DFT results

Within hybrid DFT (HSE06), H interstitial near the amorphous La2O3/amorphous SiO2 interface (z = 3.1 Å into a-La2O3 (z = 0 at interface 1), bonding neighbors: q = +1, 1 La + 1 O, and q = -1, 3 La) (remark: one site in one model; this method missed its lab check; includes rebonding) is found to have a mass-weighted structural difference between the equilibrium geometries in charge states +1 and -1 of 23.9 amu^½ Å.
C on Si's site next to C on Si's site in diamond cubic Si (space group Fd-3m) (net spin 1 μB at charge -1 and 0 μB at charge -2) was studied in HISS (remark: the pair isn't bound at some charges), where its generalised configuration coordinate offset ΔQ between the -1 and -2 charge states equals 0.96 amu^½ Å and its maximum atomic displacement between charge states -1 and -2 equals 0.11 angstrom.
Ir on a lattice site in C (carbon) (space group Fd-3m) (net spin moment: 0 μB for charge +1, 1 μB for charge 0) was studied in DFT (r2SCAN), where its generalised configuration coordinate offset ΔQ between the +1 and 0 charge states equals 1.69 amu^½ Å and its maximum atomic displacement between charge states +1 and 0 equals 0.12 angstrom.
Ga on Ge's site next to In on Ge's site in diamond-cubic Ge (space group Fd-3m) (net spin 1 μB at charge -1 and 0 μB at charge -2) was studied in DD-r2SCAN (remark: the pair isn't bound at some charges), where its generalised configuration coordinate offset ΔQ between the -1 and -2 charge states equals 2.00 amu^½ Å and its maximum atomic displacement between charge states -1 and -2 equals 0.08 angstrom.
A vacancy of O next to interstitial H in monoclinic HfO2 (space group P21/c) (on the O site with 3 Hf neighbours at a mean 2.08 Å, net spin 1 μB at charge 0 and 0 μB at charge -1, in a metastable form at charge -1) was studied in HISS (remark: one charge is never the lowest (negative U)), where its generalised configuration coordinate offset ΔQ between the 0 and -1 charge states equals 4.93 amu^½ Å and its maximum atomic displacement between charge states 0 and -1 equals 1.59 angstrom.
Within DD-r2SCAN, a C-for-O substitution in monoclinic zirconium oxide (O site surrounded by 3 Zr atoms averaging 2.09 Å away, m_tot(q = +2) = 2 μB, m_tot(q = +1) = 1 μB, q = +2 not in its ground-state configuration) (remark: one charge is never the lowest (negative U)) is found to have a generalised configuration coordinate offset ΔQ between the +2 and +1 charge states of 2.09 amu^½ Å and a maximum atomic displacement between charge states +2 and +1 of 0.12 angstrom.
Within DFT (r2SCAN), a pair made of a Cu interstitial defect and a C-for-O substitution in α-quartz silicon dioxide (space group P3221) (total magnetization (μB): 1 for q = 0, 0 for q = -1, metastable minimum for q = 0) is found to have a generalised configuration coordinate offset ΔQ between the 0 and -1 charge states of 9.39 amu^½ Å and a maximum atomic displacement between charge states 0 and -1 of 0.99 angstrom.
A Ta-for-Al substitution in α-aluminium oxide (net spin moment: 3 μB for charge -1, 2 μB for charge -2) was studied in DFT (r2SCAN), where its generalised configuration coordinate offset ΔQ between the -1 and -2 charge states equals 6.38 amu^½ Å and its maximum atomic displacement between charge states -1 and -2 equals 1.08 angstrom.